When a Co_Mn center (8-fold site) in trigonal MnFe5Ge3 (P-31m) (substitution level 1/4) is calculated with PBEsol+DMFT, the maximum long-time d-shell magnetic moment in the paramagnetic phase is 2.916 μB and the largest instantaneous d-electron local moment is 3.206 μB. We ran PBEsol+DMFT on the monoclinic CoMnS3(100) surface (P2_1/m) (17.0 Å thick layer) and found that its maximum long-time d-shell magnetic moment in the paramagnetic phase is 3.011 μB and its largest instantaneous d-electron local moment is 3.294 μB. We ran PBEsol+DMFT on monoclinic nickel dibromide (P2_1/c) and found that its maximum long-time d-shell magnetic moment in the paramagnetic phase is 1.831 μB and its largest instantaneous d-electron local moment is 1.877 μB. We ran PBEsol+DMFT on the orthorhombic trimanganese silicide(100) surface (Pmmn) (4.1 Å thick layer) and found that its maximum long-time d-shell magnetic moment in the paramagnetic phase is 1.745 μB, its largest instantaneous d-electron local moment is 2.607 μB and its ratio of the quasiparticle effective mass to the band mass is 3.836. When a Hg_Ag center in cubic CrAg3Se4 (P-43m) (substitution level 1/12) is calculated with PBEsol+DMFT, the maximum long-time d-shell magnetic moment in the paramagnetic phase is 2.158 μB and the largest instantaneous d-electron local moment is 2.704 μB. When orthorhombic cobalt monosilicide (Pnma) is calculated with PBEsol+DMFT, the maximum long-time d-shell magnetic moment in the paramagnetic phase is 0.221 μB, the largest instantaneous d-electron local moment is 1.346 μB and the ratio of the quasiparticle effective mass to the band mass is 1.524. We ran PBEsol+DMFT on a Ge_Sn center in tetragonal RhSn2 (I4/mcm) (substitution level 1/16) and found that its maximum long-time d-shell magnetic moment in the paramagnetic phase is 0.054 μB and its largest instantaneous d-electron local moment is 1.161 μB. We ran PBEsol+DMFT on the tetragonal MnRu5Al4(110) surface (P4/mmm) (4.2 Å thick layer) and found that its maximum long-time d-shell magnetic moment in the paramagnetic phase is 3.064 μB and its largest instantaneous d-electron local moment is 3.359 μB. We ran PBEsol+DMFT on the rhombohedral chromium gallium carbide(11-20) surface (R3m) (5.6 Å thick layer) and found that its maximum long-time d-shell magnetic moment in the paramagnetic phase is 2.527 μB and its largest instantaneous d-electron local moment is 2.990 μB. When the orthorhombic HfZrVN3(010) surface (Imm2) (4.4 Å thick layer) is calculated with PBEsol+DMFT, the maximum long-time d-shell magnetic moment in the paramagnetic phase is 2.068 μB and the largest instantaneous d-electron local moment is 2.505 μB. We ran PBEsol+DMFT on monoclinic ScMnCo2C (P2/m) and found that its maximum long-time d-shell magnetic moment in the paramagnetic phase is 1.264 μB and its largest instantaneous d-electron local moment is 2.189 μB. We ran PBEsol+DMFT on a Ge_Ti center in L12 TiCo3 (Pm-3m) (doped with 12.5% germanium) and found that its maximum long-time d-shell magnetic moment in the paramagnetic phase is 0.389 μB and its largest instantaneous d-electron local moment is 1.614 μB.